{"compound": "Pt3In5", "space_group": "No. 166", "system": "neutral platinum vacancy (V_Pt)", "method": "r2SCAN meta-GGA", "total magnetic moment difference (cell with one vacancy minus perfect cell) [μB]": 0.00}
{"compound": "ScAg3Hg2", "space_group": "No. 12", "method": "r2SCAN meta-GGA", "V/N [Å^3/atom]": 19.4}
{"compound": "Cs2Sr3Ti4O11F2", "space_group": "Fmm2", "method": "r2SCAN+rVV10", "ΔHf [eV per atom]": -3.39}
{"compound": "UAl3", "space_group": "I4/mmm", "method": "r2SCAN meta-GGA", "r.m.s. velocity on the Fermi surface [10⁵ m/s]": 3.45, "ωp,a [eV]": 2.68, "intraband plasma frequency for b-axis polarisation [eV]": 2.68, "c-axis plasma frequency [eV]": 4.32}
{"compound": "CsSc2ZrTe2", "space_group": "No. 123", "method": "r2SCAN meta-GGA", "V/N [Å^3/atom]": 29.4}
{"compound": "Ba3Ge4Te", "space_group": "No. 140", "method": "evGW0", "computed electronic band gap [eV]": 1.20}
{"compound": "MgSO4", "space_group": "R-3c", "system": "no spin", "method": "r2SCAN meta-GGA", "ΔHf [eV per atom]": -2.10, "experiment": "MgSO4 (Cmcm): formation enthalpy -1284.9 kJ/mol, or -2.2195 eV/atom (298 K)"}
{"compound": "Na10YSb9Te20", "space_group": "C2/c", "method": "r2SCAN+rVV10", "compression modulus [GPa]": 35}